First-principles data

| Formula | System | Method | Remark | Energetically favored charge state with the Fermi level at the top of the valence band of amorphous InGaZnO<sub>4</sub> [e] | Equilibrium charge state at E<sub>F</sub> = E<sub>C</sub> in a-InGaZnO<sub>4</sub> [e] |
|---|---|---|---|---|---|
| N on O's site with added H near the interface of amorphous Al2O3 on amorphous InGaZnO4 | 2.5 Å into the amorphous InGaZnO4 from interface 1 | HISS | one site in one model; shallow levels aren't counted; the passivant doesn't stay bonded at the defect; includes a wider rearrangement of the stack | 4 | 0.00 |
| near-interfacial V_O defect with one N atom added, a-SiO<sub>2</sub> on a-InGaZnO<sub>4</sub>, model #2 | 1.8 Å from interface 2 on the amorphous SiO<sub>2</sub> side | hybrid DFT (HSE06) | one site in one model; shallow levels aren't counted | 3 | -1 |